Simulation summary

Formula, Symmetry, System, Theory, Remark, Result
"hydroxylated α-cristobalite SiO2(101) (single silanols, 4.9 OH/nm²)", -, "O atom (in C3H8O3V; bonded to V; accepting an H bond from O) of the adsorbed product of the step O-VO(OiPr)2* + H2O → O-VO(OH)(OiPr)* + iPrOH (earlier: VO(OiPr)3 binds at O-H and loses OiPr as iPrOH), adsorbed at an areal density of 0.61/nm²", r2SCAN on r2SCAN+rVV10 geometries, the product may have lower forms, "O Bader charge (ground state) -0.84 e; O Bader charge (core-hole state, incl. hole charge) -0.53 e; ΔN_Bader of the adsorbate (core-hole state minus ground state, overestimates charge transfer) 0.23"
the reaction cyclo[CH(SiI)CHCHCHCH]* → cyclo[CH(Si)CHCHCHCH]* + I* on Si-terminated ZrSi2(021) (axes c < a < b), -, -, rev-vdW-DF2, not checked against measurements, ΔE_rxn (species adsorbed separately) -0.92 eV
"zb-ZnO:Li,Ga with Li on 16.7% and Ga on 16.7% of cation sites", -, "σ = 0, single SQS configuration, Zn32Li8Ga8O48", r2SCAN+rVV10, -, Bader charge of Zn (average) 1.27 e; Bader charge of Ga (average) 1.90 e; Bader charge of Li (average) 0.89 e; Bader charge of O (average) -1.31 e
a-InGaZnO (In:Ga:Zn = 1:4:1), -, "O atom (bonded to 3 Ga; 2.73 Å from the defect) at interstitial H (charge -1; as a hydroxyl; nearest metals Ga at 2.4 Å, Ga at 2.4 Å, Ga at 2.5 Å, In at 2.6 Å and Ga at 2.8 Å)", DFT (r2SCAN), "not checked against measurements; a learned potential made the glass; metals trap two of the electrons, and in HSE06 such forms are almost never as stable as charge +1; includes a lasting rearrangement of the glass; without the cell's charged background, about 0.2 eV higher per unit of positive charge; with the core hole its sign may differ", initial-state chemical shift of the O 1s binding energy from its mean in the defect-free film 0.26 eV; defect-induced initial-state shift in the O 1s binding energy of the same atom -0.04 eV
cubic WN (tungsten nitride), Pm-3m, "V_N–He complex, He next to 5 N, including the vacancy's formation, He taken from He gas, removed N referred to the pure element", PBEsol on rescaled r2SCAN geometries, not checked against measurements; a site further from the vacancy may bind it more, solution energy without ZPE correction 4.57 eV; energy of dissolution (r2SCAN ZPVE included) 4.69 eV
polar o-HfO2 co-doped on the cation sublattice with Al (6.25%) and Nb (6.25%), -, "(001) epitaxial film, biaxial strain of 0%, alloy modelled by one Hf28Al2Nb2O64 SQS, spatially uniform switching by oxygen transit through the metal planes, via Pbcm", DFT (LDA), the same calculation in r2SCAN+rVV10 missed its lab check; real films switch at far lower fields, "intrinsic E_c from the steepest slope of the path (forward) 16.4 MV/cm; intrinsic coercive field from the maximum slope of the switching path, backward 15.6 MV/cm"
the fourth transition state in the aqueous cleavage of the Sc-O bond of ScCl2(H2O)-OSc(OH)2(H2O) (a cluster model of Sc2O3) by HF2⁻, -, "3 further explicit waters, etchant at 1 mol/L, a path on which the metal first binds the new group; at this point: Sc-O breaks", B3LYP-D4/C-PCM, -, Sc–O distance to the leaving group 3.246 Å; imaginary-mode frequency ν_i (magnitude) 89 cm-1
amorphous indium gallium oxide with an atomic In:Ga ratio of 1:1, -, "Ga atom (bonded to 5 O at 1.87 to 2.02 Å), quenched structure 8, no defects", HSE06 on r2SCAN geometries, such values missed their lab check; a learned potential made the glass, C_Q(⁷¹Ga) 16.1 MHz
a-InGaZnO (In:Ga:Zn = 3:1:2), -, "O vacancy holding one H (charge 0; as H on metal; the missing O was bonded to 2 In and 1 Ga; nearest metals Ga at 1.8 Å, In at 2.4 Å, In at 2.5 Å, Ga at 3.1 Å and Zn at 3.2 Å)", HSE06 on r2SCAN geometries, not checked against measurements; a learned potential made the glass; it may ionize in a larger cell; this form is never the stable one in HSE06, "standard deviation of the complete electron paramagnetic resonance line shape from hyperfine coupling to indium, gallium and hydrogen nuclei 747.9 mT; rms width of the whole ESR spectrum from In, Ga and H hyperfine coupling with the dominant nucleus omitted 17.4 mT; spin-density participation ratio normalised to a cell of about 170 atoms 0.024"
"bare tetragonal SrTiO3(001), SrO-ended", -, "ordered monolayer of the thiol C4H10S (R-SH → RS* + H*, R = butyl, H* on a surface anion), 4.95 molecules/nm², 3 per cell", optB88-vdW on rev-vdW-DF2 geometries, "not checked against measurements; protons moved, so the layer isn't quite the equation's product", reaction energy per molecule relative to the uncoated surface and gas-phase molecules (negative = favorable) -1.60 eV
diamond (C), -, "substitutional Tc, charge 0, spin 1/2, about D2d symmetry, nucleus: C with 4 C at 1.54 to 1.56 Å, 2.96 Å from the atom with the most spin, mean of 8 alike", hybrid DFT (HSE06), -, ¹³C hyperfine tensor eigenvalue with the smallest absolute value 0.25 MHz; intermediate-magnitude principal value of the ¹³C hyperfine tensor -1.71 MHz; A(¹³C) principal value (largest in magnitude) -1.83 MHz; core-polarization contribution to the ¹³C isotropic hyperfine coupling constant 0.15 MHz
otherwise H-covered Si(001)-2×1 with rebonded SB steps, -, "reaction Cl* + H* → HCl(g) (recombinative desorption) at the two atoms of the upper terrace's last dimer (Si-Cl and Ge-H), 4.73 nm² cell", HSE06-D3(BJ)//r2SCAN+rVV10, not checked against measurements, reaction energy with products at infinite separation 2.61 eV; energy change of reaction up to the adsorbed products 2.31 eV; product desorption energy 0.30 eV
otherwise clean GaSb(110), -, "reaction SiH3* → SiH2* + H* (decomposition of an adsorbed fragment; the group's H moves to a surface Ga atom that is two bonds from its site, and its Si atom bonds to a surface Sb atom that is bonded to its site) at two bonded surface atoms (Ga-SiH3 and Sb-H), 1.58 nm² cell", rev-vdW-DF2//r2SCAN+rVV10, not checked against measurements, "reaction energy (ΔE_rxn) 0.76 eV; reaction energy to the product, at the best site found 0.70 eV"
gas-phase reaction Cu(dmap)2 + H → Cu(CH3N(CH3)CH2C(CH3)O)(dmap) + H2, -, dmap: 1-dimethylamino-2-propoxide, PW6B95-D3(BJ)//ωB97X-D3(BJ), the same calculation in ωB97M-V missed its lab check on transition metals' reaction enthalpies, heat of reaction ΔH at 298 K -156.8 kJ/mol
β-Si3N4, -, "C substitutional on N, 2c N site (threefold axis), q = +1, C off-site, no free-carrier scattering, 1×10²⁰ cm⁻³", HSE06 (partly with r2SCAN force constants) + T-matrix and Boltzmann transport, the same calculation in r2SCAN missed its lab check on dopants that give free carriers; the defect's scattering is probably a little low; this method makes the pure crystal's conductivity far too high, mode-averaged phonon-defect scattering rate at ν = 2 THz 0.28 ns⁻¹; mode-averaged phonon-defect scattering rate at ν = 3 THz 2.9 ns⁻¹; mode-averaged phonon-defect scattering rate at ν = 4 THz 4.2 ns⁻¹; mode-averaged phonon-defect scattering rate at ν = 6 THz 48 ns⁻¹; mode-averaged phonon-defect scattering rate at ν = 8 THz 80 ns⁻¹; mode-averaged phonon-defect scattering rate at ν = 12 THz 96 ns⁻¹
wurtzite ZnO(0001) capacitor with N-terminated MoN(0001) electrodes under short-circuit boundary conditions, -, "8 cation planes thick, NiAs-type MoN strained to fit the film, abrupt single-domain model, at the interface that the polarization points away from", r2SCAN+rVV10, not checked against measurements; an electrode reconstructed, "distance along the interface normal from the film's last cations to the 1st electrode layer 2.22 Å; first-layer buckling of the electrode 0.08 Å; Bader charge summed over the near half of the electrode, per interface area -1.14 e/nm²; mean QTAIM charge of the outermost O atoms in the film -1.05 e; z(outermost O) − z(outermost cations) in the film (z pointing outward) 0.79 Å"
hydroxylated m-ZrO2(-111) slab with 4.5 bridge-bonded OH per nm² of surface, -, "C atom (bonded to H and 2 C; one of 5 alike) of intact adsorbed benzaldehyde, adsorbed at an areal density of 0.75/nm²", PBEsol ΔSCF on r2SCAN+rVV10 geometries, not checked against measurements; a bond of the surface opens, "core-level C 1s binding-energy shift (relative to C bonded to H and 2 C in gaseous benzaldehyde, a mean over 5 such atoms) -1.26 eV"
amorphous In-Ga oxide (In:Ga = 1:2), -, "Ga atom (bonded to 4 O at 1.83 to 1.91 Å), defect-free, quenched sample 8", DFT (r2SCAN), such values missed their lab check; a learned potential made the glass, C_Q(⁷¹Ga) 15.8 MHz; EFG asymmetry parameter η 0.41
reaction RhCp(CO)2* → Rh(cyclo[CCHCHCHCH])(CO)2* + H* on Rh(111) precovered with 7.6 CO per nm², -, simulation cell of 1.57 nm² in the surface plane, rev-vdW-DF2, -, "d_TS(C-H), breaking bond 1.64 Å; modulus of the imaginary harmonic frequency of the transition structure on a rigid slab 625 cm-1; Bader charge on the adsorbate in the transition state (net) 0.09 e; zero-point energy correction to the forward activation energy -0.17 eV"
"beryllium-doped Hf0.5Zr0.5O2 in the polar Pca2_1 phase, Be on 3.12% of cation sites with compensating V_O on 1.56% of O sites", -, "film orientation (111), biaxial strain 0%, one Zr16Hf15BeO63 SQS, switching path: uniform, polar ↔ spacer layer swap", r2SCAN+rVV10, not checked against measurements, "ferroelectric switching barrier 51.1 meV per formula unit; ΔE between final and initial polarization states, E_final − E_initial, with dopants kept on their original sites 4.5 meV per formula unit; spontaneous polarization P_s (half the switched charge along c) 47.4 μC/cm²; out-of-plane component of the spontaneous polarization (P_s) 27.6 μC/cm²"
reaction acac* → CH3C(CH)O* + CH3CO* on Al/Ru-terminated RuAl(110), -, acac: acetylacetonate, harmonic transition-state theory on r2SCAN+rVV10//rev-vdW-DF2, the same calculation in rev-vdW-DF2 missed its lab check on barriers; the slab's lower magnetic state isn't used, "log10 of the forward rate coefficient in s⁻¹ at 200 °C 5.7; log10 of the forward rate coefficient in s⁻¹ at 300 °C 7.1; log10 of the forward rate coefficient in s⁻¹ at 400 °C 8.1; log10 of the reverse rate coefficient in s⁻¹ per surface site at 300 °C, for unit coverages of the reacting species 1.2"
zinc-blende GaP, F-43m, "vacancy of Ga next to interstitial H, charge 0, spin 1, about C3v symmetry, nucleus: Ga with 4 P at 2.36 to 2.38 Å, 2.36 Å from the atom with the most spin, mean of 6 alike", DD-PBE0 on HSE06 geometries, -, integrated spin magnetization in the atom's Voronoi volume 0.018 electrons
MgO, Fm-3m, "Sc on Mg's site next to a vacancy of Mg, charge 0, spin 1/2, about Cs symmetry, nucleus: O with 5 Mg at 2.00 to 2.06 Å, 3.06 Å from the atom with the most spin", PBEsol on HSE06 geometries, "HSE06, which gave the structure, may spread the hole too far", "isotropic ¹⁷O hyperfine constant A_iso -2.22 MHz; axial component of the ¹⁷O hyperfine tensor, (A∥ − A_iso)/2 -9.70 MHz; ¹⁷O C_Q 1.04 MHz; integrated spin magnetization in the atom's Voronoi volume 0.064 electrons"
a-InGaZnO (In:Ga:Zn = 2:2:1), -, "O atom (neighbours Ga at 1.80 Å (which has 4 O), Ga at 1.88 Å (4 O), In at 2.14 Å (5 O)), non-defective cell, melt-quench realization 6, spectrum broadened by 1 eV, photon energies calibrated using the experimental ZnO peak", LAK with a full core hole on r2SCAN geometries, such values missed their lab check; a learned potential made the glass, O K-edge XANES onset energy at σ = 0.25 Mb 532.41 eV; normalized first moment of the O K-edge XAS spectrum over 528–548 eV 538.75 eV; oxygen K-edge absorption peak energy (1st of 3 peaks) 535.9 eV; O K-edge photoabsorption peak location (no. 2 of 3) 538.1 eV; energy position of peak 3 of 3 in the O K-edge absorption spectrum 543.2 eV
unmodified iridium (111), -, "ordered monolayer of the phosphonic acid C18H39O3P (R-PO(OH)2 → RPO3H* + ½ H2, R = octadecyl)", rev-vdW-DF2, "not checked against measurements; a thicker slab probably binds a little more strongly; a small difference, which magnifies errors; at one density or more, a proton has passed between the heads, so the equation gives their average form", "ΔE per added molecule (3.93 → 4.49 molecules/nm², ΔE < 0 favorable) -1.8 eV; ΔE per added molecule (4.49 → 5.24 molecules/nm², ΔE < 0 favorable) -2.3 eV"
MoO2I2 adsorbed on Mo(110) precovered with 10.7 CO per nm², -, 1.12 nm² cell, r2SCAN+rVV10//rev-vdW-DF2, "the same calculation in rev-vdW-DF2 missed its lab check on clean surfaces; the layer rearranges into a higher form than its reference, and a lower one may exist", adsorption energy (negative values indicate binding) -2.41 eV
HfZrO4 (hafnium zirconium oxide), Pc, "N interstitial, spin state with total moment 1 μB for defect charge +2 and 0 μB for defect charge +1, metastable form of the defect at charge +1", hybrid DFT (HSE06), the host also self-traps holes; such energies were too low in their lab check, "vertical optical emission energy, defect to valence band, charge +1 before capture 0.09 eV; vertical photoionization energy for hole emission from charge state +2 3.33 eV"
a bilayer of GaSe-type Ga2SSe (S-Ga-Ga-Se from the bottom) on H-MoTe2 midway between AbA BccB and AbA CaaC stacking, -, "sites lettered from the bottom, anions in capitals, strained to a common lattice", optB86b-vdW, not checked against measurements; sensitive to the choice of valence shells, energy relative to AbA BccB stacking 22.08 meV per unit cell; spacing of the atomic planes bounding the van der Waals gap 3.415 Å
"(-111)-oriented hydroxylated monoclinic HfO2 with 2.3 terminal and 2.3 bridging OH per nm², after 4.6 per nm² of its OH were swapped for Cl", -, "one impact of a neutral 25 eV Ar atom, normal incidence, impact parameter 0.71 Å to Cl (1.5 Å above the top) and 0.86 Å to Hf (0.8 Å below the top), slab at 0 K", RPBE on r2SCAN geometries, "not checked against measurements; an atom too slow to escape was removed all the same; one trajectory, not a mean", reaction energy for initial slab + free projectile → relaxed slab + outgoing species at rest 4.73 eV
diffusion of the pair of substitutional O and a vacancy on N sites along the Σ13 (510)[001] symmetric tilt grain boundary in rock-salt TiN, -, -, DFT (r2SCAN), not checked against measurements, defect formation energy at the boundary minus that of the same defect in bulk TiN -0.51 eV
monoclinic Ni-Sn compound Ni3Sn4, C2/m, -, TASK, not checked against measurements, "ρ_xx λ along a in the constant-mean-free-path approximation 20.8 ×10⁻¹⁶ Ω m²; product of resistivity and mean free path along the b axis, (ρλ)_yy, constant-λ model 10.4 ×10⁻¹⁶ Ω m²; zz component of resistivity times mean free path, constant-mean-free-path approximation 17.2 ×10⁻¹⁶ Ω m²; (ρλ)_xz, constant mean free path 4.88 ×10⁻¹⁶ Ω m²; direction-averaged ρ₀λ product (constant mean free path approximation) 14.3 ×10⁻¹⁶ Ω m²"
ZrC, Fm-3m, "Nb migration by the vacancy mechanism, on Zr's site, paired with a vacancy of Zr", optB86b-vdW on r2SCAN geometries, "the same calculation in r2SCAN missed its lab check; a lower path may be missing; may be too low, as another hop didn't converge", activation energy of diffusion at a fixed vacancy concentration 5.03 eV